α-cristobalite SiO₂(101) at 4.9 single silanols nm⁻² after addition of HF (2.5 nm⁻²), one impact of a neutral 25 eV Ar atom, normal incidence at 0 K, aimed 0.1 Å off the highest Si, the path missing an F 0.4 Å above the top by 0.65 Å and an Si 1.1 Å below the top by 0.10 Å, when the force on the projectile is largest | r2SCAN (remark: not checked against measurements; one trajectory, not a mean) | potential energy (relative to the slab at rest and the projectile far away): 8.17 eV
free-standing SLG, one impact of a neutral 25 eV F atom, incident along the normal, aimed at a point 0.1 Å from the highest C atom, on a line that passes 0.10 Å from C at the top and 1.36 Å from C at the top, slab at 0 K, at the moment of the greatest force on the projectile | r2SCAN (remark: not checked against measurements; one trajectory, not a mean) | potential energy (relative to the slab at rest and the projectile far away): 14.19 eV